Calculated properties

At the RPBE + harmonic transition-state theory on rescaled rev-vdW-DF2 geometries and vibrations level, N out-diffusion at the Ru(10-11) surface (N coverage 4.5 atoms/nm² (3 per cell), most weakly bound atom moving from its most stable subsurface site (depth ≤ 2.15 Å) to its most stable surface site, the rest staying adsorbed) (remark: not checked against measurements; almost no barrier, so only a formal rate) shows a log₁₀ rate constant (s⁻¹) at 200 °C of 13.0, a log₁₀ rate constant (s⁻¹) at 300 °C of 13.1 and a log₁₀ rate constant (s⁻¹) at 400 °C of 13.1. According to RPBE + harmonic transition-state theory on rescaled rev-vdW-DF2 geometries and vibrations, O migration toward the interior of NiSi at its Ni/Si-terminated (010) facet (axes b < a < c, 1.7 O atoms/nm², from its most stable site up to 2.15 Å deep to that 2.15 to 4.3 Å deep) (remark: not checked against measurements; rough, as the saddle is mainly a motion of other atoms; the saddle leads to a state with a displaced host atom) has a log₁₀ rate constant (s⁻¹) at 200 °C of 6.7, a log₁₀ rate constant (s⁻¹) at 300 °C of 7.8 and a log₁₀ rate constant (s⁻¹) at 400 °C of 8.6. According to BEEF-vdW + harmonic transition-state theory on rescaled rev-vdW-DF2 geometries and vibrations, outward B migration at ferromagnetic Ni(100) (B areal density 1.8 nm⁻², from the energetically preferred site 2.15–4.3 Å below the surface to that in the top 2.15 Å) (remark: not checked against measurements; a whole plane shifted sideways, so it may depend on the slab's size; the saddle leads to a state with a displaced host atom) has a log₁₀ rate constant (s⁻¹) at 200 °C of 4.3, a log₁₀ rate constant (s⁻¹) at 300 °C of 5.9 and a log₁₀ rate constant (s⁻¹) at 400 °C of 7.0. According to r2SCAN+rVV10 + harmonic transition-state theory on rescaled rev-vdW-DF2 geometries and vibrations, out-diffusion of H at the ε-TaN(10-11) surface terminated by N (H adlayer at 9.5 atoms nm⁻², 8 per cell, its weakest-bound atom from the most stable site 2.15–4.3 Å deep to the most stable site no deeper than 2.15 Å, other adatoms left on the surface, no tunneling) (remark: not checked against measurements) has a log₁₀ rate constant (s⁻¹) at 200 °C of -10.4, a log₁₀ rate constant (s⁻¹) at 300 °C of -6.3 and a log₁₀ rate constant (s⁻¹) at 400 °C of -3.3. According to BEEF-vdW + harmonic transition-state theory on rescaled rev-vdW-DF2 geometries and vibrations, outward diffusion of F at the Al/Rh-terminated RhAl(110) surface (the most weakly bound atom of an adsorbed layer of 10.6 F atoms/nm² (8 per cell), with the others left on the surface, from its most stable site 2.15 to 4.3 Å deep to that on the surface) (remark: not checked against measurements; the layer reconstructs the surface, and other reconstructions may be lower; metastable, as a structure with a displaced host atom lies over 1 eV lower) has a log₁₀ rate constant (s⁻¹) at 200 °C of 10.1, a log₁₀ rate constant (s⁻¹) at 300 °C of 10.5 and a log₁₀ rate constant (s⁻¹) at 400 °C of 10.8. According to RPBE + harmonic transition-state theory on rescaled rev-vdW-DF2 geometries and vibrations, outward diffusion of P at the Al/Sc-terminated Al3Sc(111) surface (1.1 P atoms/nm², from its most stable site up to 2.15 Å deep to that on the surface) (remark: not checked against measurements; a host atom moved far off its site; metastable, as a structure with a displaced host atom lies over 1 eV lower; the saddle leads to a state with a displaced host atom) has a log₁₀ rate constant (s⁻¹) at 200 °C of 11.6, a log₁₀ rate constant (s⁻¹) at 300 °C of 11.8 and a log₁₀ rate constant (s⁻¹) at 400 °C of 12.0. According to r2SCAN+rVV10 + harmonic transition-state theory on rescaled rev-vdW-DF2 geometries and vibrations, F in-diffusion at Al-terminated NiAl(100) (1.5 F/nm², most stable site at depth ≤ 2.15 Å → most stable site at 2.15–4.3 Å depth) (remark: not checked against measurements) has a log₁₀ rate constant (s⁻¹) at 200 °C of 1.7, a log₁₀ rate constant (s⁻¹) at 300 °C of 3.6 and a log₁₀ rate constant (s⁻¹) at 400 °C of 4.9. According to BEEF-vdW + harmonic transition-state theory on rescaled rev-vdW-DF2 geometries and vibrations, F migration (outward) at TaSi2(10-12) (Si termination) (F coverage 9.8 atoms/nm² (10 per cell), most weakly bound atom moving from its most stable subsurface site (depth ≤ 2.15 Å) to its most stable surface site, the rest staying adsorbed) (remark: not checked against measurements; the layer reconstructs the surface, and other reconstructions may be lower; metastable, as a structure with a displaced host atom lies over 1 eV lower; the saddle leads to a state with another adatom moved) has a log₁₀ rate constant (s⁻¹) at 200 °C of 11.2, a log₁₀ rate constant (s⁻¹) at 300 °C of 11.5 and a log₁₀ rate constant (s⁻¹) at 400 °C of 11.7. According to rev-vdW-DF2 + harmonic transition-state theory, inward diffusion of H at the stepped Rh(211) surface (the most weakly bound atom of an adsorbed layer of 15.5 H atoms/nm² (11 per cell), with the others left on the surface, from its most stable site up to 2.15 Å deep to that 2.15 to 4.3 Å deep, no tunneling) (remark: not checked against measurements) has a log₁₀ rate constant (s⁻¹) at 200 °C of 7.4, a log₁₀ rate constant (s⁻¹) at 300 °C of 8.3 and a log₁₀ rate constant (s⁻¹) at 400 °C of 9.0. According to RPBE + harmonic transition-state theory on rescaled rev-vdW-DF2 geometries and vibrations, F out-diffusion at the Mo(100) surface (F coverage 10.1 atoms/nm² (8 per cell), most weakly bound atom moving from its most stable subsurface site (depth ≤ 2.15 Å) to its most stable surface site, the rest staying adsorbed) (remark: not checked against measurements; a lower route may have been missed; the saddle leads to a state with another adatom moved; almost no barrier, so only a formal rate) has a log₁₀ rate constant (s⁻¹) at 200 °C of 13.0, a log₁₀ rate constant (s⁻¹) at 300 °C of 13.1 and a log₁₀ rate constant (s⁻¹) at 400 °C of 13.1. At the transition-state theory on r2SCAN+rVV10 level, the reaction Se-Se + CH3OH → Se-OCH3 + H-Se of one molecule with one Se-Se bond in GeSe2 in the amorphous state (at one 2.31 Å bond picked for a low product, with the attacked Se bonded to 1 Se and 1 Ge, and the leaving Se to 1 Se and 1 Ge at an angle of 108° to the bond) (remark: not checked against measurements; a learned potential made the glass; may be several orders of magnitude too high; the highest of 2 saddles; no tunnelling or back reaction) shows a decadic logarithm of the rate coefficient in s⁻¹ for a molecule in the site neighbouring the bond at 25 °C of -28.1 and a log10 of the number of reactions per bond per second at 25 °C when equilibrated with the gas at 1 bar of -28.5. According to r2SCAN+rVV10 + harmonic transition-state theory on rescaled rev-vdW-DF2 geometries and vibrations, outward diffusion of P at the Pd(111) surface (1.7 P atoms/nm², from its most stable site up to 2.15 Å deep to that on the surface) (remark: not checked against measurements) has a log₁₀ rate constant (s⁻¹) at 200 °C of -0.8, a log₁₀ rate constant (s⁻¹) at 300 °C of 1.7 and a log₁₀ rate constant (s⁻¹) at 400 °C of 3.4. According to transition-state theory on r2SCAN+rVV10, the reaction P=O + H2 → P(H)-OH of one molecule with one P=O bond in phosphosilicate glass (PSG) with P:Si = 1:8 (Si32P4O74 model) (attack on P at one representative 1.45 Å double bond whose O is attached to 1 P, with P–O distances of 1.45, 1.57, 1.57 and 1.58 Å around the attacked atom) (remark: not checked against measurements; the glass is a bond-switching model; may be several orders of magnitude too high; no tunnelling or back reaction) has a decadic logarithm of the rate coefficient in s⁻¹ for a molecule in the site neighbouring the bond at 25 °C of -30.5 and a log10 of the number of reactions per bond per second at 25 °C when equilibrated with the gas at 1 bar of -32.3. At the RPBE + harmonic transition-state theory on rescaled rev-vdW-DF2 geometries and vibrations level, O migration (outward) at ScSi(010) (Sc termination) (c < a < b, 10.3 O nm⁻² adsorbed layer with 6 atoms per cell, most weakly bound atom from its lowest-energy site at depth 2.15 to 4.3 Å to its lowest-energy site at depth 0 to 2.15 Å, other atoms of the layer left on the surface) (remark: not checked against measurements; a whole plane shifted sideways, so it may depend on the slab's size; the saddle leads to a state with a displaced host atom) shows a log₁₀ rate constant (s⁻¹) at 200 °C of 6.0, a log₁₀ rate constant (s⁻¹) at 300 °C of 7.2 and a log₁₀ rate constant (s⁻¹) at 400 °C of 8.0. According to RPBE + harmonic transition-state theory on rescaled rev-vdW-DF2 geometries and vibrations, outward diffusion of H at the Si/Ti-terminated TiSi(210) surface (axes b < c < a, the most weakly bound atom of an adsorbed layer of 10.3 H atoms/nm² (10 per cell), with the others left on the surface, from its most stable site up to 2.15 Å deep to that on the surface, no tunneling) (remark: not checked against measurements; the saddle leads to a state with another adatom moved) has a log₁₀ rate constant (s⁻¹) at 200 °C of 6.8, a log₁₀ rate constant (s⁻¹) at 300 °C of 7.9 and a log₁₀ rate constant (s⁻¹) at 400 °C of 8.7. According to transition-state theory on r2SCAN+rVV10, the reaction S-S + CH3OH → S-OCH3 + H-S of one molecule with one S-S bond in GeS2 in the amorphous state (at one 2.06 Å bond picked as typical, with the attacked S bonded to 1 S and 1 Ge, and the leaving S to 2 S at an angle of 107° to the bond) (remark: not checked against measurements; a learned potential made the glass; may be several orders of magnitude too high; no tunnelling or back reaction) has a decadic logarithm of the rate coefficient in s⁻¹ for a molecule in the site neighbouring the bond at 25 °C of -44.7 and a log10 of the number of reactions per bond per second at 25 °C when equilibrated with the gas at 1 bar of -44.9.